Calculated properties

crystal; symmetry; theory; result
InAl3O6; R3; PBEsol; "elastic constant C13 112.3 GPa; elastic constant C33 356.3 GPa; elastic constant C44 104.3 GPa"
rhombohedral zinc silicon nitride (ZnSiN2); R3m; PBE; "elastic constant C13 80.66 GPa; elastic constant C33 340.5 GPa; elastic constant C44 75.72 GPa"
rhombohedral Sb2STe2; R3m; PBE+D3(BJ); "elastic constant C13 27.78 GPa; elastic constant C33 50.09 GPa; elastic constant C44 35.87 GPa; Poisson's ratio (Hill average) 0.247"
RuCoAl; I4mm; PBEsol; "elastic constant C13 184.0 GPa; elastic constant C33 267.8 GPa; elastic constant C44 162.2 GPa; largest spin moment on one atom 1.368 μB; Poisson's ratio (Hill average) 0.289; longitudinal speed of sound in a polycrystal 6.505 km/s"